Calculated properties

Within HSE06, S on Zn's site in CdZnS2 in P-4m2 is found to have a (−1/−2) double acceptor level above the valence band of 1.86 eV and a (−1/−2) double acceptor level below the conduction band of 0.68 eV.
The point defect N_O in monoclinic AgIr(SO4)2 in C2/m (8j site at (0.02, 0.26, 0.29), most favorable growth conditions for the defect) was studied in r2SCAN with HSE06 band edges, where its formation energy (charge +1, Fermi level at VBM) equals 2.12 eV, its formation energy (charge 0, Fermi level at VBM) equals 2.63 eV and its formation energy (charge -1, Fermi level at VBM) equals 4.46 eV.
Within DD-RSH-CAM, the point defect W_Ta in triclinic Bi7Ta3O18 in P1 (on the 1a site, fractional coordinates 0.83, 0.65, 0.79) is found to have a (+1/0) donor level above the valence band of 3.04 eV, a (+1/0) donor level below the conduction band of 1.17 eV, a (0/−1) acceptor level above the valence band of 4.08 eV and a (0/−1) acceptor level below the conduction band of 0.12 eV.
Within r2SCAN with HSE06 band edges, the point defect V_Ca in hexagonal CaCuAs in P63/mmc (growth conditions giving the lowest defect formation energy) is found to have a formation energy (charge 0, Fermi level at VBM) of 0.30 eV, a formation energy (charge -1, Fermi level at VBM) of 0.30 eV and a formation energy (charge -2, Fermi level at VBM) of 0.33 eV.